Calculated properties

compound; symmetry; case; functional; remark; result
Ni4Ge3Si; No. 11; at 600 K; r²SCAN; "metallic, and in good metals electrons carry most of the heat; by PBEsol, their part is 69 W/(m K) at 300 K; the lattice part leaves out scattering by electrons, so may be too high"; "lattice thermal conductivity (a) 3.6 W/(m K); lattice thermal conductivity (b) 3.0 W/(m K); lattice thermal conductivity (c) 2.9 W/(m K)"
GaCrS3; No. 62; at 600 K; r²SCAN; -; "lattice thermal conductivity 8.1 W/(m K); isotopically pure lattice thermal conductivity 8.1 W/(m K); lattice thermal conductivity in 100 nm grains 4.8 W/(m K); lattice thermal diffusivity 4.2 mm²/s; isochoric heat capacity 1.92 MJ/(m³ K); heat capacity weighted anharmonic linewidth percent of frequency 1.3"